First-principles data

When Al(EtCp) adsorbed on Al/Ir-terminated IrAl(110) is calculated with detailed balance with unit sticking on optB88-vdW//rev-vdW-DF2 (remark: the same calculation in rev-vdW-DF2 missed its lab check on binding energies), the log10(k_des/s⁻¹) at 200 °C is -18.6, the log10(k_des/s⁻¹) at 300 °C is -12.2 and the log10(k_des/s⁻¹) at 400 °C is -7.8.
We ran detailed balance with unit sticking on rev-vdW-DF2 on atomic I adsorbed on Ni/Si-terminated NiSi(111) (remark: this method missed its lab check on binding energies) and found that its log10(k_des/s⁻¹) at 200 °C is -15.4, its log10(k_des/s⁻¹) at 300 °C is -10.3 and its log10(k_des/s⁻¹) at 400 °C is -6.7.
We ran detailed balance with unit sticking on r2SCAN+rVV10//rev-vdW-DF2 on the BH2OC(CH3)(CHC(CH3)(O)) adsorbate on Ir(111) (remark: the same calculation in rev-vdW-DF2 missed its lab check on binding energies; some starts fell apart, so it may be short-lived) and found that its log10(k_des/s⁻¹) at 200 °C is -10.5, its log10(k_des/s⁻¹) at 300 °C is -5.4 and its log10(k_des/s⁻¹) at 400 °C is -1.9.
When SiBr2(CH3)2 on the (110) surface of molybdenum is calculated with detailed balance with unit sticking on optB88-vdW//rev-vdW-DF2 (remark: the same calculation in rev-vdW-DF2 missed its lab check on binding energies), the log10(k_des/s⁻¹) at 200 °C is 6.4, the log10(k_des/s⁻¹) at 300 °C is 8.1 and the log10(k_des/s⁻¹) at 400 °C is 9.3.
We ran detailed balance with unit sticking on rev-vdW-DF2 on MoCl3 on the Mo/Si-terminated (110) surface of tetragonal MoSi2 (remark: this method missed its lab check on binding energies) and found that its log10(k_des/s⁻¹) at 200 °C is -32.1, its log10(k_des/s⁻¹) at 300 °C is -23.4 and its log10(k_des/s⁻¹) at 400 °C is -17.3.
We ran detailed balance with unit sticking on rev-vdW-DF2 on TaF3 adsorbate on TaSi2(10-12), Si-terminated (remark: this method missed its lab check on binding energies; some starts fell apart, so it may be short-lived) and found that its log10(k_des/s⁻¹) at 200 °C is -14.8, its log10(k_des/s⁻¹) at 300 °C is -9.3 and its log10(k_des/s⁻¹) at 400 °C is -5.4.
When CH3CHCHC(CH3)O adsorbate on RuAl(100), Al-terminated is calculated with detailed balance with unit sticking on optB88-vdW//rev-vdW-DF2 (remark: the same calculation in rev-vdW-DF2 missed its lab check on binding energies), the log10(k_des/s⁻¹) at 200 °C is -10.7, the log10(k_des/s⁻¹) at 300 °C is -5.5 and the log10(k_des/s⁻¹) at 400 °C is -1.9.
We ran detailed balance with unit sticking on optB88-vdW//rev-vdW-DF2 on adsorbed CH3CH2CH2CH3 on the silicon-terminated (210) surface of TiSi (indexed with b < c < a) (remark: the same calculation in rev-vdW-DF2 missed its lab check on binding energies) and found that its log10(k_des/s⁻¹) at 200 °C is 10.4, its log10(k_des/s⁻¹) at 300 °C is 11.3 and its log10(k_des/s⁻¹) at 400 °C is 11.9.
We ran detailed balance with unit sticking on rev-vdW-DF2 on CH3I adsorbed on CsCl-type RuSi(110) with Ru/Si termination (remark: this method missed its lab check on binding energies) and found that its log10(k_des/s⁻¹) at 200 °C is 7.0, its log10(k_des/s⁻¹) at 300 °C is 8.4 and its log10(k_des/s⁻¹) at 400 °C is 9.3.
When F(ads) on Rh(111) is calculated with detailed balance with unit sticking on optB88-vdW//rev-vdW-DF2 (remark: the same calculation in rev-vdW-DF2 missed its lab check on binding energies), the log10(k_des/s⁻¹) at 200 °C is -25.2, the log10(k_des/s⁻¹) at 300 °C is -18.3 and the log10(k_des/s⁻¹) at 400 °C is -13.5.
When SiCl3CH2CHCH2 adsorbed on Si-terminated MnP-type RhSi(011) (axes b < a < c) is calculated with detailed balance with unit sticking on r2SCAN+rVV10//rev-vdW-DF2 (remark: the same calculation in rev-vdW-DF2 missed its lab check on binding energies), the log10(k_des/s⁻¹) at 200 °C is 6.5, the log10(k_des/s⁻¹) at 300 °C is 8.7 and the log10(k_des/s⁻¹) at 400 °C is 10.2.
We ran detailed balance with unit sticking on rev-vdW-DF2 on HF* on TiSi2(131) (C54 phase, Si/Ti termination, cell with a < b < c) (remark: this method missed its lab check on binding energies) and found that its log10(k_des/s⁻¹) at 200 °C is 6.4, its log10(k_des/s⁻¹) at 300 °C is 7.9 and its log10(k_des/s⁻¹) at 400 °C is 8.9.
We ran detailed balance with unit sticking on rev-vdW-DF2 on SiCl4 adsorbed on Si/Ti-terminated Ti5Si3(0001) (remark: this method missed its lab check on binding energies; the program warned about an electronic state; some starts fell apart, so it may be short-lived) and found that its log10(k_des/s⁻¹) at 200 °C is -8.3, its log10(k_des/s⁻¹) at 300 °C is -4.1 and its log10(k_des/s⁻¹) at 400 °C is -1.2.
We ran detailed balance with unit sticking on r2SCAN+rVV10//rev-vdW-DF2 on SiH3CH3 on Ni-terminated δ-Ni2Si(100), axes b < a < c (remark: the same calculation in rev-vdW-DF2 missed its lab check on binding energies) and found that its log10(k_des/s⁻¹) at 200 °C is -5.6, its log10(k_des/s⁻¹) at 300 °C is -1.8 and its log10(k_des/s⁻¹) at 400 °C is 0.9.
We ran detailed balance with unit sticking on r2SCAN+rVV10//rev-vdW-DF2 on CH3F adsorbed on Al/Ni-terminated NiAl(110) (remark: the same calculation in rev-vdW-DF2 missed its lab check on binding energies) and found that its log10(k_des/s⁻¹) at 200 °C is 11.8, its log10(k_des/s⁻¹) at 300 °C is 12.1 and its log10(k_des/s⁻¹) at 400 °C is 12.4.
When SiBrCl3 adsorbed on Si-terminated Mo3Si(110) is calculated with detailed balance with unit sticking on r2SCAN+rVV10//rev-vdW-DF2 (remark: the same calculation in rev-vdW-DF2 missed its lab check on binding energies; an adsorbed state has a lower form, perhaps behind a barrier), the log10(k_des/s⁻¹) at 200 °C is 11.3, the log10(k_des/s⁻¹) at 300 °C is 12.1 and the log10(k_des/s⁻¹) at 400 °C is 12.7.
When Al(N(CH3)2)2(Me-amd) adsorbed on Al-terminated θ-CuAl2(001) (Me-amd: N,N'-dimethylacetamidinate) is calculated with detailed balance with unit sticking on optB88-vdW//rev-vdW-DF2 (remark: the same calculation in rev-vdW-DF2 missed its lab check on binding energies), the log10(k_des/s⁻¹) at 200 °C is -3.9, the log10(k_des/s⁻¹) at 300 °C is 1.0 and the log10(k_des/s⁻¹) at 400 °C is 4.4.
We ran detailed balance with unit sticking on rev-vdW-DF2 on the AlH2(N(CH3)2) adsorbate on W(110) (remark: this method missed its lab check on binding energies) and found that its log10(k_des/s⁻¹) at 200 °C is -17.6, its log10(k_des/s⁻¹) at 300 °C is -11.3 and its log10(k_des/s⁻¹) at 400 °C is -6.9.
We ran detailed balance with unit sticking on rev-vdW-DF2 on Al(C2H5)2I on the γ-TiAl(110) surface terminated by Al (remark: this method missed its lab check on binding energies; some starts fell apart, so it may be short-lived) and found that its log10(k_des/s⁻¹) at 200 °C is 3.2, its log10(k_des/s⁻¹) at 300 °C is 5.8 and its log10(k_des/s⁻¹) at 400 °C is 7.6.
We ran detailed balance with unit sticking on optB88-vdW//rev-vdW-DF2 on adsorbed cyclo-CH(CH2CH3)CH2CH2CH2CH2CH2 on the (0001) surface of ruthenium (remark: the same calculation in rev-vdW-DF2 missed its lab check on binding energies) and found that its log10(k_des/s⁻¹) at 200 °C is 5.5, its log10(k_des/s⁻¹) at 300 °C is 7.5 and its log10(k_des/s⁻¹) at 400 °C is 8.8.
When cyclo[CH2CH2CH2CHCH](ads) on Al3Ta(110), Al-terminated is calculated with detailed balance with unit sticking on r2SCAN+rVV10//rev-vdW-DF2 (remark: the same calculation in rev-vdW-DF2 missed its lab check on binding energies), the log10(k_des/s⁻¹) at 200 °C is 12.2, the log10(k_des/s⁻¹) at 300 °C is 13.1 and the log10(k_des/s⁻¹) at 400 °C is 13.7.
When SiCl2 adsorbed on Si-terminated PtSi(011) (axes b < a < c) is calculated with detailed balance with unit sticking on RPBE//rev-vdW-DF2 (remark: the same calculation in rev-vdW-DF2 missed its lab check on binding energies), the log10(k_des/s⁻¹) at 200 °C is 3.2, the log10(k_des/s⁻¹) at 300 °C is 5.6 and the log10(k_des/s⁻¹) at 400 °C is 7.2.
We ran detailed balance with unit sticking on rev-vdW-DF2 on cyclo[CH(CH2CH3)CH2CH2CH2CH2](ads) on NiSi2(111), Si-terminated (remark: this method missed its lab check on binding energies) and found that its log10(k_des/s⁻¹) at 200 °C is 11.5, its log10(k_des/s⁻¹) at 300 °C is 12.4 and its log10(k_des/s⁻¹) at 400 °C is 12.9.
We ran detailed balance with unit sticking on rev-vdW-DF2 on AlH2(iPr-amd) adsorbed on Al/Co-terminated CoAl(110) (iPr-amd: N,N'-diisopropylacetamidinate) (remark: this method missed its lab check on binding energies) and found that its log10(k_des/s⁻¹) at 200 °C is -22.8, its log10(k_des/s⁻¹) at 300 °C is -15.7 and its log10(k_des/s⁻¹) at 400 °C is -10.7.